## (010)-oriented AlAsGa2Se3 surface (Cm, #8), 3.9 Å thick film
DFT (LDA) results
ionization potential (IP): 5.9 eV

## OP3S4Sc8 (R-3m, #166), As_P, substituted fraction x = 1/6
MACE-MPA-0 (machine-learned potential) results
substitutional energy: 0.6 eV

## lanthanum yttrium lutetium phosphide (La2Y2LuP5) (C2/m, #12)
DFT-PBEsol results
average volume per atom: 24 Å3/atom

## Na2MnBr2Cl2 (Pmm2)
MACE-MPA-0 (machine-learned potential) results
average volume per atom: 28 Å3/atom

## ordered MoSe1.5Te0.5 (P2/m, #10), nanosheet, 3-layer
r²SCAN+D3(BJ) results
cleavage energy: 0.5 J/m²

## gallium arsenide (GaAs) (P42/mnm, #136), (100) slab, 17.3 Å thick film
DFT-r2SCAN results
surface energy per unit area: 0.5 J/m²
measured: GaAs (F-43m): surface energy = 0.76 J/m² ((110) face, fracture surface energy)

## CsVP2S7 (C2), neutral S vacancy (site 4 of 4), 33-atom cell, from the pure elements
r²SCAN+D3(BJ) results
remark: doubtful: it includes the strain energy of another functional's geometry
defect formation energy: 1.6 eV

## Rb2InBiBrCl5 (P1)
DFT-HSE06 results
theoretical band gap: 2.8 eV